First-principles data

r²SCAN predicts that HfCoC (No. 189) has an avg. Bader vol. (Hf) of 11.3 Å3, an avg. Bader vol. (Co) of 10.9 Å3 and an avg. Bader vol. (C) of 11.1 Å3.

r²SCAN predicts that Sr2BeUS5 (Cmc21) has an avg. Bader vol. (Sr) of 18.7 Å3, an avg. Bader vol. (Be) of 2.3 Å3, an avg. Bader vol. (U) of 19.4 Å3 and an avg. Bader vol. (S) of 30.5 Å3.

r2SCAN+U predicts that Na2Mn2PdO6 (No. 12) has an avg. Bader vol. (Na) of 8.1 Å3, an avg. Bader vol. (Mn) of 8.2 Å3, an avg. Bader vol. (Pd) of 11.2 Å3 and an avg. Bader vol. (O) of 14.2 Å3.

r²SCAN predicts that SrCuSi2 (P21/m) has an avg. Bader vol. (Sr) of 17.7 Å3, an avg. Bader vol. (Cu) of 15.9 Å3 and an avg. Bader vol. (Si) of 21.7 Å3.

r2SCAN+rVV10 predicts that C14H18N4O2 (No. 2) has an avg. Bader vol. (C) of 10.2 Å3, an avg. Bader vol. (H) of 5.1 Å3, an avg. Bader vol. (O) of 19.5 Å3 and an avg. Bader vol. (N) of 13.0 Å3.

r²SCAN predicts that La6MgNi2 (No. 71) has an avg. Bader vol. (La) of 31.6 Å3, an avg. Bader vol. (Mg) of 29.6 Å3 and an avg. Bader vol. (Ni) of 25.6 Å3.

r²SCAN gives Y2ScAl6 (P6/mmm) an avg. Bader vol. (Y) of 16.4 Å3, an avg. Bader vol. (Sc) of 12.9 Å3 and an avg. Bader vol. (Al) of 22.5 Å3.

r²SCAN gives HfZr2N (No. 36) an avg. Bader vol. (Hf) of 20.9 Å3, an avg. Bader vol. (Zr) of 19.1 Å3 and an avg. Bader vol. (N) of 12.1 Å3.

r²SCAN gives Y2ZnGa8 (No. 123) an avg. Bader vol. (Y) of 15.4 Å3, an avg. Bader vol. (Zn) of 14.4 Å3 and an avg. Bader vol. (Ga) of 20.5 Å3.

r²SCAN gives Mg3CrTa3N8 (No. 166) an avg. Bader vol. (Mg) of 4.8 Å3, an avg. Bader vol. (Cr) of 7.8 Å3, an avg. Bader vol. (Ta) of 9.5 Å3 and an avg. Bader vol. (N) of 14.0 Å3.

r²SCAN predicts that Ta5W4Rh (No. 123) has an avg. Bader vol. (Ta) of 14.5 Å3, an avg. Bader vol. (W) of 18.8 Å3 and an avg. Bader vol. (Rh) of 18.8 Å3.

r²SCAN gives GdCo2In (Pmma) an avg. Bader vol. (Gd) of 18.5 Å3, an avg. Bader vol. (Co) of 14.4 Å3 and an avg. Bader vol. (In) of 26.4 Å3.